{"formula": "Fe4Co2PtNi", "sg": "#123", "case": "neutral hydrogen interstitial defect (H_i), 32-atom cell, from the pure elements", "xc": "r²SCAN", "remark": "doubtful: it includes the strain energy of another functional's geometry", "formation energy [eV]": 0.35}
{"formula": "RbKCdO2", "sg": "#107", "case": "(110) slab, 5.6 Å film", "xc": "GGA-PBEsol", "electron affinity [eV]": 1.95}
{"formula": "SrPt4In", "sg": "F-43m", "case": "Al substituting for In, 1 in 4", "xc": "GGA-PBEsol", "substitution energy [eV]": 0.24}
{"formula": "RuCoNi2Si8", "sg": "I4/mmm", "case": "neutral Ni-on-Si antisite (site 2 of 2), 24-atom cell", "xc": "GGA-PBEsol", "remark": "doubtful: it relaxed to a cell whose proportions differ from the given one's by over 8%", "density of states within about 0.4 eV of the Fermi level [states/eV per atom]": 0.398}
{"formula": "Ga3Al4As7", "sg": "I-4m2", "case": "Hg substituting for Ga (site 1 of 2), 1 in 6", "xc": "HSE", "remark": "doubtful: it includes the strain energy of another functional's geometry", "substitution energy [eV]": 1.90}
{"formula": "KNaTa2O6", "sg": "Amm2", "case": "neutral O vacancy (2-fold site), 40-atom cell", "xc": "r²SCAN", "remark": "doubtful: the moment doesn't fit the electron count, so bands are partly filled on this k-mesh", "net spin moment of the cell [μB]": 1.445, "largest spin moment on one atom [μB]": 0.070}
{"formula": "ZrV2Te6", "sg": "#12", "xc": "DFT-LDA", "density of states within about 0.2 eV of the Fermi level [states/eV per atom]": 0.784, "spin polarisation near the Fermi level [%]": 56.21, "largest spin moment on one atom [μB]": 1.210}
{"formula": "FeCoNi", "sg": "Pnma", "xc": "MEAM (force field)", "remark": "without LO-TO splitting", "highest zone-center phonon [cm⁻¹]": 307}
{"formula": "CoSn4", "sg": "#142", "case": "(001) slab, 11.5 Å film", "xc": "DFT-LDA", "remark": "doubtful: it includes the strain energy of another functional's geometry", "surface energy [J/m²]": 0.67}
{"formula": "ScAu2Al", "sg": "#225", "case": "lead-on-aluminum substitution (PbAl), 1 in 8", "xc": "PET-OMAD-S (machine-learned potential)", "substitution energy [eV]": 0.98}
{"formula": "Ti4InSiC2", "sg": "P-6m2", "xc": "SevenNet-0 (machine-learned potential)", "elastic constant C44 [GPa]": 67.03, "Poisson's ratio (Hill average)": 0.312, "longitudinal speed of sound in a polycrystal [km/s]": 6.614, "transverse speed of sound in a polycrystal [km/s]": 3.457, "elastic Debye temperature [K]": 477.1}
{"formula": "Cu2P", "sg": "Fm-3m", "case": "(111) surface, 15.6 Å film", "xc": "TM", "remark": "doubtful: it includes the strain energy of another functional's geometry", "surface energy [J/m²]": 0.92}
{"formula": "Sn8Si7C", "sg": "P1", "xc": "HSE12s", "density of states within about 0.4 eV of the Fermi level [states/eV per atom]": 0.092}
{"formula": "LaPt2Ga", "sg": "#194", "case": "(11-20) slab, 10.9 Å film", "xc": "BEEF-vdW", "calculated band gap [eV]": 0.00}
{"formula": "CaMnFeSi2", "sg": "#119", "case": "(100) slab, 5.8 Å film", "xc": "HSE", "remark": "doubtful: it includes the strain energy of another functional's geometry", "surface energy [J/m²]": 1.25}
{"formula": "Ag3Al", "sg": "C2/c", "xc": "MACE-MPA-0 (machine-learned potential)", "volume [Å³ per atom]": 17.3}
{"formula": "scheelite LuNbO4", "sg": "#88", "case": "(001) slab, 5.4 Å film", "xc": "r²SCAN", "surface energy [J/m²]": 1.00}
{"formula": "Y7TaIr6Au2", "sg": "I4mm", "case": "close pair", "xc": "r²SCAN", "density of states within about 0.4 eV of the Fermi level [states/eV per atom]": 0.538, "interaction energy of the pair (negative for attraction) [eV]": -0.690}
{"formula": "YScC3N6", "sg": "#8", "xc": "WC", "remark": "doubtful: it includes the strain energy of another functional's geometry", "formation energy [eV per atom]": -0.77}
{"formula": "ordered Mg0.2Zn0.8Se", "sg": "#82", "case": "(100) slab, 13.5 Å film", "xc": "PET-OMat-S (machine-learned potential)", "surface energy [J/m²]": 0.62}
{"formula": "ZnC", "sg": "#194", "case": "nickel-on-zinc substitution (NiZn), 25% Ni", "xc": "rVV10", "density of states within about 0.4 eV of the Fermi level [states/eV per atom]": 0.378}
{"formula": "Ag2Au2As3PO8", "sg": "#6", "xc": "optB88-vdW", "calculated band gap [eV]": 0.28}
{"formula": "CePd2Si2", "sg": "#139", "case": "(100) slab, 8.3 Å film", "xc": "r²SCAN", "density of states within about 0.2 eV of the Fermi level [states/eV per atom]": 0.733, "spin polarisation near the Fermi level [%]": 19.06, "largest spin moment on one atom [μB]": 1.026}
{"formula": "W7Ag", "sg": "#65", "case": "(010) slab, 8.9 Å film", "xc": "r²SCAN", "density of states within about 0.2 eV of the Fermi level [states/eV per atom]": 0.692}